DFT results

Compound; Space group; Theory; ρ [g/cm^3]; Energy above the lowest-energy combination of other phases [meV per atom]; Atomisation energy per atom [eV atom⁻¹]; DOS at E_F [per eV per atom]
Sr2Rh2Al; C2/c, no. 15; r2SCAN; 5.85; 51; 4.15; 0.39